Calculated properties

In2 Mg6 O1 (#123) was studied in DFT-LDA (remark: doubtful: the average over energy may be far from the value at the Fermi level itself, and can even change the other way), where its electronic DOS in a window of about ±0.2 eV centered on the Fermi energy equals 0.303 states/eV per atom.

ZrWGe (P-62m) was studied in GGA-PBEsol (remark: without LO-TO splitting), where its highest-frequency Γ mode without LO–TO splitting equals 285 cm⁻¹.

Within r²SCAN, chalcopyrite Ga2PAs is found to have a theoretical density of 4.748 g/cc, an average nearest-neighbor distance ⟨d_NN⟩ of 2.387 angstrom, an a-axis lattice constant of 5.559 angstrom, a cell parameter along the c axis of 11.11 angstrom and a ⟨d_NN⟩ (Ga site, 4-fold coordination) of 2.407 angstrom.

Cu1 Ir3 (#65) was studied in GGA-PBEsol, where its B_0 equals 324 GPa.

O1 Sc1 Zr3 (#221) was studied in DFT-LDA, where its ΔH_f equals -1.30 eV per atom.

Within TM, Au3 Nb1 Te4 (#215) is found to have a calculated E_g of 1.05 eV.

Co1 Ge1 La1 (#129) was studied in BEEF-vdW, where its electronic DOS in a window of about ±0.4 eV centered on the Fermi energy equals 0.884 states/eV per atom, its spin polarisation of the electronic states near the Fermi level equals 3.42 % and its maximum atom-resolved spin moment equals 0.758 Bohr magnetons.

Within DFT-LDA, Al1 V1 (#65) is found to have a ΔH_f of -0.21 eV per atom.